Simulation summary

* baddeleyite (ZrO2), La_Zr-F_O associate, lowest-energy structure taken separately for each charge: r2SCAN (remark: not checked against measurements) lowest eigenvalue of the elastic dipole tensor in charge state 0 (positive for lattice expansion) 12.1 eV, intermediate principal elastic dipole component, charge 0 (sign convention: positive = expansive) 19.5 eV, elastic dipole tensor, max. principal value (q = 0, > 0 for expansion) 21.4 eV
* amorphous oxide of In and Ga in the atomic ratio 2:1, O atom (neighbours Ga at 2.10 Å (which has 5 O), In at 2.13 Å (6 O), In at 2.15 Å (6 O), In at 2.22 Å (6 O)), pristine, quenched model 5, 1 eV broadening, energies calibrated against the measured ZnO peak: r2SCAN with half a core hole (remark: such values missed their lab check; a learned potential made the glass) E_onset (O K-edge, σ = 0.25 Mb) 531.83 eV, intensity-weighted mean energy of the O K-edge absorption (528–548 eV) 538.66 eV, X-ray absorption peak energy E_p (O K edge, 1st of 4 peaks) 533.9 eV, E_peak (O K-edge XAS, 2nd of 4 peaks) 536.5 eV, position of the 3rd of 4 oxygen K-edge X-ray absorption peaks 539.6 eV, location of the 4th of 4 maxima in the O K-edge absorption cross-section 546.1 eV
* wurtzite GaN (P63mc), Cd_Ga-B_Ga associate, charge 0, spin 1/2, about C1 symmetry, nucleus: N with 1 B at 1.65 Å and 3 Ga at 2.00 to 2.01 Å, 2.51 Å from the atom with the most spin: HSE06 ¹⁴N principal hyperfine coupling constant (smallest in magnitude) 8.42 MHz, ¹⁴N A-tensor eigenvalue of intermediate magnitude 8.44 MHz, largest-magnitude principal value of the ¹⁴N hyperfine tensor 22.1 MHz, part of the ¹⁴N hyperfine constant a_iso due to core-electron spin polarization -4.46 MHz
* gaseous WHCl5, name: pentachlorohydridotungsten: binary-encounter-Bethe (BEB) theory on G0W0 levels//ωB97X-D3(BJ) (remark: not checked against measurements) total EI cross section (12 eV) 0.386 Å², total EI cross section (15 eV) 3.11 Å², total EI cross section (20 eV) 8.87 Å², total EI cross section (30 eV) 16.1 Å², total EI cross section (50 eV) 21.6 Å², total EI cross section (70 eV) 22.4 Å²
* hydroxyl-covered (0001) face of alpha-Al2O3 with 15.3 bridged OH groups/nm², band of the Al-O stretch of O bonded to two Al and Hf (mixed with the Hf-O stretch of O bonded to two Al and Hf; one mode per cell) at the reacting site before the step O-H* + O-Hf(OH)3* → (O)2Hf(OH)2* + H2O (earlier: HfCl4 binds at O-H and loses Cl as HCl, then H2O replaces the grafted group's Cl with OH, releasing HCl (three times)), in-plane cell area of 1.4 nm²: rev-vdW-DF2 (remark: not checked against measurements) surface-normal component of the infrared intensity per cell 71 km/mol
* amorphous oxide of In and Ga in the atomic ratio 1:2, O atom (bonded to 3 Ga; 3.17 Å from the defect) at an O vacancy (charge 0; the missing O was bonded to 3 Ga; nearest metals Ga at 1.5 Å, Ga at 1.6 Å, Ga at 2.6 Å, In at 3.1 Å and Ga at 3.4 Å): r2SCAN (remark: not checked against measurements; a learned potential made the glass; with the core hole its sign may differ) initial-state ΔBE(O 1s) vs. the O mean in the defect-free film -0.19 eV, initial-state O 1s core-level shift (CLS) from the same atom's binding energy in the pristine structure -0.37 eV
* wurtzite ZnO (P63mc), N on O's site next to interstitial H, net spin 1 μB at charge +3 and 0 μB at charge +2: r2SCAN (remark: one charge is never the lowest (negative U); the pair isn't bound at some charges; one charge would lose its carrier to a band; from an extrapolated curve; such values missed their lab check) E_rel (q = +3, from the q = +2 geometry) 0.76 eV, dimensionless Huang–Rhys coupling constant S for the defect relaxing in charge state +3 from its charge +2 geometry 24
* tantalum nitride (Ta5N6) (P63/mcm), Mn_Ta, most favorable crystallographically distinct site: PBEsol on r2SCAN geometries (remark: not checked against measurements; a structure wasn't relaxed in its final electronic state; the lone guest isn't fully relaxed) dissolution energy of Mn with elemental bulk Mn and Ta as reference states 1.46 eV
* TiSi (Pnma), I trapped at a vacancy of Ti: r2SCAN (remark: not checked against measurements; the lowest interstitial has a host atom off its site, which may take a high barrier to reach; in the undisturbed crystal it would dissolve less, bind to vacancies much more strongly and perhaps move faster; the small cell strains the interstitial, raising its energy) log10 of the vacancy concentration per host atom required to trap 50% of the I at 100 °C -72.6, log10 of the vacancy concentration per host atom required to trap 50% of the I at 400 °C -40.2, log10 of the vacancy concentration per host atom required to trap 50% of the I at 800 °C -25.1
* interstitial H near the interface of Si3N4 on the polar faces of GaN, 1.0 Å into the amorphous Si3N4 from interface 1, the Ga face, (0001), of GaN against Si3N4, bonded to 1 N at charge +1, bonded to 1 Si at charge -1: HSE06 (remark: one site in one model; the defect moves or rebonds away from this site; this method missed its lab check) isotropic 69Ga hyperfine splitting constant of the atom bearing the most spin density, in the 0 charge state 2332.0 MHz
* reaction of WOF4 with SiH2Cl2 to form WO(SiHCl2)F3 and HF in the gas phase: ωB97X-D3(BJ) (ωB97X-V for some structures) entropy of activation at 298 K and 1 bar (singlet pathway, from separated reactants) -152.9 J/(mol K), ZPE correction to the singlet barrier height measured from the isolated reactants -4.7 kJ mol⁻¹
* nitrogen vacancy near the Si2N2O/Si(001) interface, in the silicon, 0.2 Å away from interface 1: TASK (remark: one site in one model; shallow levels aren't counted; the defect moves or rebonds away from this site) most stable defect charge state with the Fermi energy at the top of the silicon valence band 1 e, stable charge q with the Fermi energy at the bottom of the Si conduction band -1 e
* β-ZrF4(100), reaction Zr(tfac)2* + 2 F* → Zr vacancy + ZrF2(tfac)2(g) (tfac = trifluoroacetylacetonate) at a top Zr atom (originally bonded to 6 F), 1.54 nm² cell: r2SCAN+rVV10 (remark: not checked against measurements; a state may be metastable; crowded by its periodic images) energy to desorb the etch product 4.00 eV
* In-Ga-Zn oxide (amorphous, 2:1:3 metal atomic ratio), In atom (neighbours O at 2.13, 2.19, 2.19, 2.22 and 2.23 Å; H at 1.97 Å; nearest metal Zn at 2.96 Å; 1.97 Å from the defect) at an O vacancy holding one H (charge +1; as H on metal; the missing O was bonded to 4 In; nearest metals In at 2.1 Å, In at 2.2 Å, In at 2.4 Å, In at 2.7 Å and Zn at 3.0 Å): HSE06 ΔSCF on r2SCAN geometries (remark: not checked against measurements; a learned potential made the glass; without the cell's charged background, about 0.2 eV higher per unit of positive charge) In 3d chemical shift in binding energy, referenced to the average of all In sites in the defect-free film -0.25 eV
* rock salt Zn0.67Mg0.33O with S on 4.17% of the anion sites, stress-free, one quasi-random Zn32Mg16O46S2 cell: LDA (remark: the same calculation in r2SCAN+rVV10 missed its lab check) relative energy (wurtzite phase = 0) 92.6 meV per formula unit
* a-SiO2 with F coverage of 4.1 nm⁻², C atom (bonded to 3 H and N; one of 2 alike) of intact adsorbed 1,3-dimethylimidazol-2-ylidene, surface coverage 0.69 nm⁻²: r2SCAN on r2SCAN+rVV10 geometries (remark: one small patch, and a learned potential made the glass; the surface is metastable, as it has a lower form) net Bader charge of the carbon atom in the ground state 0.29 e, Bader charge of C with the core hole (hole charge included) -0.75 e, increase in the adsorbate's Bader electron population with the core hole (an overestimate of the charge transfer) 0.10